When Sc on Li's site in ferroelectric LiTaO3 (space group R3c) is calculated with DD-RSH-CAM, the 0–0 transition energy for hole capture starting from charge state +1 is 5.94 eV, the structural relaxation energy after a defect of charge +1 captures a hole is 0.93 eV, the mean energy of the phonons coupled to hole capture by a centre of charge +1 is 88 meV, the lower limit on the Huang–Rhys factor for hole capture by a center of charge +1 is 10.6, the crossing-point barrier for nonradiative multiphonon hole capture by the center in charge state +1 is 6.77 eV and the emission peak energy for radiative hole capture in charge state +1 is 5.01 eV.